CrGd₂SiO₈ (I4̄)
functional: DFT (r2SCAN)
density: 6.18 g cm⁻³
cohesive energy: 6.22 eV/atom

C₃₁P₂S₁₅F₉₆ (P1)
functional: r2SCAN+rVV10
mean atomic volume: 13.0 Å³ per atom

Ca₃GeSe₂S₂ (Pmn2₁)
functional: r2SCAN+rVV10
mean atomic volume: 23.6 Å³ per atom

MoPo2O7 (P21/c)
functional: DFT (r2SCAN)
ΔEf: -1.48 eV/atom

Zn₂Ba₄O (P4/mmm), (001) surface plane
functional: DFT (r2SCAN)
remark: on the BaO side of (001), with the saddle 0.44 eV below the gas
r2SCAN E_act for surface dissociation of NH₃ (gas-phase initial state): 0.00 eV

Nb₇Ag₂O₁₉ (C2), (001) surface plane
functional: DFT (r2SCAN)
E_surf: 1.10 J/m^2

Pb3Ru3O11 (Pn-3), neutral O vacancy
functional: DFT (r2SCAN)
vacancy-induced change in total magnetic moment: -1.03 μB

SnCoGe (F4̄3m), Hᵢ center
functional: DFT (r2SCAN)
H–host binding energy for a single guest atom: -0.60 eV
excess volume of the cell with one added H atom over the pristine cell: 3.8 Å^3
change in the cell's net magnetic moment due to a single hydrogen interstitial: 0.00 μB

Ni8Cr2O11 (P-1), (-111) surface
functional: r2SCAN+U
E_vac − E_VBM: 4.74 eV

Zn₂WTa₂ (I4/mmm)
functional: DFT (r2SCAN)
mean atomic volume: 16.2 Å³ per atom

V₄SnO₁₂ (C2)
functional: DFT (r2SCAN)
density: 3.41 g cm⁻³
E_hull (compound itself excluded from the hull): 33 meV atom⁻¹
cohesive energy: 5.60 eV/atom

Mn4FeCo3 (Immm)
functional: DFT (r2SCAN)
mean E_vac for a set of vacancies: 1.89 eV